Simulation summary

- P21/c HfO2 with 6.25% of the cations replaced by Sc, charge-balanced by O vacancies at 1.56% site concentration, lattice-matched to the polar phase's (111) plane under +3% biaxial strain, own minimum-energy orientation, cation disorder from a single Hf30Sc2O63 SQS: r2SCAN+rVV10 mean Born effective charge of Sc 3.89 e, mean Born effective charge of Hf 5.12 e, mean Born effective charge of O -2.56 e
- a-SiCN:H (39 at.% H, Si36N22C28H54), reaction Si-N + HF → Si-F + H-N of one molecule with one Si-N bond, at one 1.72 Å bond picked as typical, with the attacked Si bonded to 3 N and 1 C, and the leaving N to 1 H and 2 Si at angles of 118° and 128° to the bond, with the molecule beside it, before it reacts: r2SCAN+rVV10 (remark: the glass is a bond-switching model) distance from the attacked Si to the leaving N 1.73 Å, distance from the attacked Si to the molecule's F 5.68 Å, distance from the molecule's F to the transferred H 0.96 Å, distance from the leaving N to the transferred H 3.46 Å
- exchange reaction MoOCl3(g) + AlH(CH3)2(g) → MoH(O)Cl2(g) + Al(CH3)2Cl(g): ωB97X-D3(BJ) Mo-Cl distance (reacting bond in the first reactant) 2.24 Å, Mo-Cl Mayer bond order (reacting bond in the first reactant) 1.09, Hirshfeld charge on the Mo in the first reactant 0.76 e, Al-H distance (reacting bond in the second reactant) 1.59 Å, Al-H Mayer bond order (reacting bond in the second reactant) 0.94, Hirshfeld charge on the Al in the second reactant 0.55 e
- fragmentation of an isolated H2SO4 molecule into SO2(OH)⁻ and OH upon electron attachment, parent molecule: sulfuric acid: PBE0-D3(BJ)//ωB97X-D3(BJ) (remark: not checked against measurements) thermochemical threshold energy at 0 K 0.68 eV
- HF2⁻-induced splitting of SiH(GeH3)(OH)-GeH3 (SiGe model cluster) at its Si–Ge bond under aqueous conditions, 3 additional explicit water molecules, 1 M etchant, associative mechanism: PBE0-D3(BJ)/SMD//B3LYP-D4 (remark: this method missed its lab check) Gibbs energy of the reactant complex relative to the separated reactants (25 °C) 14.4 kJ/mol, Gibbs energy of the first transition state relative to the separated reactants (Si-F forms, 25 °C) 52.5 kJ/mol, Gibbs energy of the first intermediate relative to the separated reactants (adduct, 25 °C) 40.4 kJ/mol, Gibbs energy of the second transition state relative to the separated reactants (Si-Ge breaks, 25 °C) 50.1 kJ/mol, Gibbs energy of the second intermediate relative to the separated reactants (with the bond broken and a new group on the center, 25 °C) 48.1 kJ/mol, Gibbs energy of the third transition state relative to the separated reactants (Si-F forms, 25 °C) 59.4 kJ/mol
- clean (110) surface of molybdenum, Mo(CO)6 adsorbed on a full inhibitor layer of butylamine (bound by BuNH2 → C4H10N* + ½ H2; 5.9 per nm²), less one molecule per cell,, 1.54 nm² surface unit cell: r2SCAN+rVV10 (remark: it binds more strongly between the inhibitors; its electronic state is in doubt) shortest distance from the molecule's O to an inhibitor's H 2.58 Å, height of the precursor's Mo above the undisturbed layer's top heavy atom 2.1 Å, net Bader charge of the adsorbed molecule -0.07 e
- aqueous species Au(C3H3O4)(OH)(H2O)2⁺, square planar, singlet, ligand bound by 1 carboxyl O, protonated at carboxyl O; ligand, in any protonation state: malonate: B3LYP-D4/C-PCM with 12 explicit outer waters mean bond length from Au to the ligand's carboxyl O 1.992 Å, mean bond length from Au to hydroxide 1.960 Å, mean bond length from Au to water 2.039 Å, number of hydrogen bonds donated to the outer waters 5, number of hydrogen bonds accepted from the outer waters 3
- aqueous [MnCl2(H2O)4] complex, high-spin octahedral, S = 5/2: ωB97M-V/SMD//B3LYP-D4 with no outer waters lowest Wiberg bond order from Mn to Cl 0.26, highest Wiberg bond order from Mn to Cl 0.27, Wiberg bond order from Mn to water 0.13
- MgO in No. 225, Fe_Mg defect, under the most favourable growth conditions for the dopant, Δμ_Fe = 0 eV and Δμ_Mg = -3.06 eV relative to the elemental phases: r2SCAN with HSE06 band edges (remark: not checked against measurements) formation energy with Fermi level at valence band top (charge +2) -3.34 eV, formation energy with Fermi level at valence band top (charge +1) -2.67 eV, formation energy with Fermi level at valence band top (charge 0) 0.58 eV, formation energy with Fermi level at valence band top (charge -1) 6.57 eV, formation energy with Fermi level in mid gap 0.58 eV
- face-centred cubic Ir(111) / C / face-centred cubic Ir(111) stack with C at 3.5 × 10¹⁴ cm⁻², stack given from the bottom upwards, close-packed rows parallel, two leads in alignment: r2SCAN (remark: this method missed its lab check; an idealized interface) work of separation (at the weakest cut) 4.46 J/m²
- individual copper adatom on a two-monolayer pseudomorphic niobium film on W(110): PBEsol (remark: the same calculation in r2SCAN+rVV10 missed its lab check on metal adatoms; the added element's arrangement is assumed) adsorption energy from the free atom (negative if bound) -3.727 eV
- aqueous equilibrium [Ru(H2O)6]³⁺ + C6H6NO6³⁻ ⇌ [Ru(C6H6NO6)(H2O)2] + 4 H2O, ligand, in any protonation state: nitrilotriacetate: PBE0-D3(BJ)/SMD//B3LYP-D4 with 12 explicit outer waters (remark: the same calculation in ωB97M-V/SMD missed its lab check; the method's mean absolute error on like measurements is 2.2 log units) log10 of the binding constant at 25 °C 29.6
- clean (111) surface of copper, reaction HfCp(NMe2)3 → C11H22HfN3* + H* (by C-H scission; HfCp(NMe2)3 = (cyclopentadienyl)tris(dimethylamido)hafnium) at a full inhibitor layer of ethanol (bound by EtOH → C2H5O* + ½ H2; 4.7 per nm²), 1.48 nm² supercell, gas pressure 10 Pa: transition-state theory on r2SCAN+rVV10 (remark: not checked against measurements; the inhibitors move aside, over an unknown barrier; with estimated vibrations) Arrhenius activation energy of the reaction from the adsorbed state (250 °C) 1.10 eV, log10 of the prefactor of the reaction from the adsorbed state in s⁻¹ (250 °C) 12.7, log10 of the rate constant of the reaction from the adsorbed state in s⁻¹ (250 °C) 2.1, log10 of the reaction probability per collision (250 °C) -12.6
- (2×1)-reconstructed Si(100) surface with each dimer atom capped by a single H, etch step (*Si)2(*SiH)SiH + NF2(g) → (*Si)2(*SiH)Si• + NHF2(g) (NF2• taking H), 1.18 nm² supercell: transition-state theory on RPBE//r2SCAN+rVV10 (remark: r2SCAN+rVV10 missed its lab check on barriers; semilocal DFT tends to lower or remove radicals' barriers) log10 of the rate of crossing the barrier in s⁻¹ (from the gas at 1 Torr, per free site, 25 °C) -6.0, log10 of the rate of crossing the barrier in s⁻¹ (from the gas at 1 Torr, per free site, 250 °C) -2.3, log10 of the rate of crossing the barrier in s⁻¹ (from the gas at 1 Torr, per free site, 600 °C) -0.1
- α-quartz SiO2 in No. 154, Ga_Si defect, spin-polarized, total moment 1 μB at charge state 0 and 0 μB at charge state -1: HSE06 transition level above valence band (0/-1) 1.39 eV, transition level below conduction band (0/-1) 6.43 eV
- 4-atom Al cluster on Ru(0001), with a full layer of H in fcc hollows, lowest-energy 3D or upright configuration: r2SCAN+rVV10 shortest Al-Al distance within the cluster 2.54 Å, shortest distance to a surface H atom 1.93 Å, net Bader charge on the cluster 3.43 e, net Hirshfeld spin moment on the cluster 0.5 μB, adhesion energy against the free cluster frozen in this shape (positive if bound) 7.47 eV